When orthorhombic NbFeAs (space group Pnma) is calculated with r2SCAN, the magnetic moment is 0.00 μB/atom.